gas-phase reaction HfCp2Me2 → HfCpMe2 + Cp
functional: ωB97M(2)//PBE0-D3(BJ)
remark: not checked against measurements
bond-breaking enthalpy at 298 K: 459.8 kJ mol⁻¹

the gas-phase reaction Ga(CH2SiMe3)Cl2 → GaCl2 + CH2SiMe3
functional: PBE0-D3(BJ)
remark: not checked against measurements
bond-breaking enthalpy at 298 K: 313.6 kJ mol⁻¹
reaction entropy at 298 K and 1 bar: 187 J/(mol K)

gas-phase reaction AsCl2(SH) → AsCl2 + SH
functional: ωB97M-V//PBE0-D3(BJ)
remark: not checked against measurements
bond-breaking enthalpy at 298 K: 240.9 kJ mol⁻¹
reaction Gibbs energy, Δ_rG, at T = 298 K and p = 1 bar: 199 kJ mol⁻¹
reaction Gibbs energy, Δ_rG, at T = 500 K and p = 1 bar: 170 kJ mol⁻¹
reaction Gibbs energy, Δ_rG, at T = 700 K and p = 1 bar: 141 kJ mol⁻¹

the gas-phase reaction Si(NMe2)3(OCH2CF3) → Si(NMe2)3 + OCH2CF3
functional: PBE0-D3(BJ)
remark: not checked against measurements
bond-breaking enthalpy at 298 K: 487.3 kJ mol⁻¹
reaction entropy at 298 K and 1 bar: 219 J/(mol K)

gas-phase reaction Zn(NH2)(NMe2) → Zn(NMe2) + NH2
functional: CCSD(T)//PBE0-D3(BJ)
remark: not checked against measurements
bond-breaking enthalpy at 298 K: 365.4 kJ mol⁻¹

the gas-phase reaction GeCl2(PMe3) → GeCl2 + PMe3
functional: ωB97M(2)//PBE0-D3(BJ)
remark: not checked against measurements
bond-breaking enthalpy at 298 K: 104.7 kJ mol⁻¹

gas-phase reaction Cr(CO)5(PH3) → Cr(CO)4(PH3) + CO
functional: ωB97M-V//PBE0-D3(BJ)
remark: this method missed its lab check
bond-breaking enthalpy at 298 K: 163.1 kJ mol⁻¹
reaction Gibbs energy, Δ_rG, at T = 298 K and p = 1 bar: 112 kJ mol⁻¹
reaction Gibbs energy, Δ_rG, at T = 500 K and p = 1 bar: 76 kJ mol⁻¹
reaction Gibbs energy, Δ_rG, at T = 700 K and p = 1 bar: 40 kJ mol⁻¹

the gas-phase reaction TiCl3(NEt2) → TiCl3 + NEt2
functional: ωB97M(2)//PBE0-D3(BJ)
remark: not checked against measurements
bond-breaking enthalpy at 298 K: 317.0 kJ mol⁻¹